Formula	System	Method	Remark	Result
a-In–Ga–Zn–O with cation ratio In:Ga:Zn = 3:2:1	O atom (bonded to 2 In and 1 Ga; 3.19 Å from the defect) at an O vacancy (charge +2; the missing O was bonded to 1 Ga and 3 Zn; nearest metals Zn at 2.4 Å, Zn at 2.5 Å, Zn at 2.6 Å, Ga at 2.7 Å and In at 3.1 Å)	HSE06 on r2SCAN geometries	such values missed their lab check; a learned potential made the glass	quadrupole coupling C_Q of ¹⁷O 5.46 MHz
gas-phase reaction between B(CH3)3 and GeH2 yielding the insertion product CH3B(CH3)GeH2CH3	-	transition-state theory with Eckart tunneling on ωB97M-V//ωB97X-D3(BJ)	this method missed its lab check on rates; overstated, as the saddle lies below the reactants; may be far slower at low pressure	log10 of the reaction probability per collision (100 °C, high-pressure limit) -0.2; log10 of the reaction probability per collision (200 °C, high-pressure limit) -0.9; log10 of the reaction probability per collision (300 °C, high-pressure limit) -1.6; log10 of the reaction probability per collision (400 °C, high-pressure limit) -2.0
a-In–Ga–Zn–O with cation ratio In:Ga:Zn = 2:3:1	Zn atom (bonded to 4 O and 1 H; to 4 O without the defect; 2.03 Å from the defect) at an O vacancy holding one H (charge +1; as H on metal; the missing O was bonded to 2 Ga and 1 Zn; nearest metals Ga at 1.7 Å, Ga at 1.7 Å, Zn at 2.6 Å, Ga at 3.5 Å and Zn at 3.5 Å)	LAK on r2SCAN geometries	such values missed their lab check; a learned potential made the glass; includes a lasting rearrangement of the glass	quadrupole coupling C_Q of ⁶⁷Zn -17.3 MHz
clean β-Si3N4(0001) surface	N atom (bonded to H and 2 Si, and to Si of the surface) of intact adsorbed SiMe3(NHSiMe3), coverage 0.67 per nm²	PBEsol ΔSCF on r2SCAN+rVV10 geometries	its lab check passed, but had no case like this; the surface is metastable, as it has a lower form; at best metastable, as a reacted form is lower	core-level N 1s binding energy (from the vacuum level of the adsorbate-free surface, calibrated to one measured line) 405.19 eV; core-level N 1s binding-energy shift (relative to the substrate's own line) 2.38 eV
bare Co(0001)	Cl atom (in Cl2Ti; bonded to Ti, and to Co of the surface; one of 2 alike) of the adsorbed product of the step TiCl3* → TiCl2* + Cl* (earlier: TiCl4 dissociates at its bond to Cl), coverage 1.19 per nm²	r2SCAN ΔSCF on r2SCAN+rVV10 geometries	its lab check passed, but had no case like this; the product may have lower forms	core-level Cl 2p3/2 binding energy (from the Fermi level, calibrated to one measured line) 198.50 eV
low quartz (SiO2)	C_Si-Na_i, in its lowest form at each charge	r2SCAN	the supercell may bias an open shell's anisotropy; not checked against measurements	slope of the formation energy with tensile biaxial strain in the (001) plane (charge 0) -88 meV/%; slope of the formation energy with tensile strain under uniaxial stress along [100] (charge 0, minimum over orientations) -43 meV/%; slope of the formation energy with tensile strain under uniaxial stress along [100] (charge 0, maximum over orientations) -31 meV/%
gas-phase ligand exchange Sn(CH3)4 + Si(CH3)3(N(CH3)2) → Sn(N(CH3)2)(CH3)3 + Si(CH3)4	-	ωB97M-V//ωB97X-D3(BJ)	not checked against measurements	reaction enthalpy at 298 K 38.0 kJ/mol; Gibbs energy of reaction at 100 °C and 1 bar 40.1 kJ/mol; Gibbs energy of reaction at 200 °C and 1 bar 40.6 kJ/mol; Gibbs energy of reaction at 300 °C and 1 bar 41.0 kJ/mol; Gibbs energy of reaction at 400 °C and 1 bar 41.4 kJ/mol
a-InGaZnO4 slab with a surface OH concentration of 6.9 per nm²	reaction O-H* + Sn(OMe)4 → O-Sn(OMe)3* + MeOH (first ligand exchange), 1.16 nm² cell	r2SCAN+rVV10	one patch of a glass that a learned potential made; charges from the smooth valence density	Bader charge of the reacting Sn atom at the transition state 2.54 e